DFT results

According to ωB97X-D3(BJ), the transition state of the gas-phase reaction Hf(MeCp)2(CH3)2 + cyclo[CH2SiH2CH2SiH2] → Hf(CH2SiH2CH2SiH2CH3)(MeCp)2(CH3) (singlet path; second reactant: a molecular model of a carbosilane ring of two Si; surface modeled: a low-k organosilicate) (remark: another of the model's groups binds in the highest saddle, which may lie too low) has a forming Si–C bond length of 2.20 Å and a Mayer bond order (MBO) of the Si–C bond being formed of 0.53.

At the DLPNO-CCSD(T)/CBS//B3LYP-D4 plus ωB97M-V/SMD solvation with no outer waters level, the displacement of H2O from [In(NH2OH)(H2O)5]³⁺ by NH2OH to form [In(NH2OH)2(H2O)4]³⁺ in aqueous solution (ligand, in any protonation state: hydroxylamine) (remark: the same calculation in ωB97M-V/SMD missed its lab check; the method's mean absolute error on like measurements is 9.5 log units) shows a log10 of the association constant at 25 °C of 4.1.